DFT results

With DFT-PBEsol, we obtain for orthorhombic Mn2Co3RuSn2 in Fmmm an energy of mixing from MnCo2Sn and MnRu2Sn in the P4/mmm structure of 36.38 meV/atom, a Poisson's ratio (Hill average) of 0.312, a longitudinal speed of sound in a polycrystal of 5.632 km/s, a transverse speed of sound in a polycrystal of 2.944 km/s and an elastic Debye temperature of 412.2 K.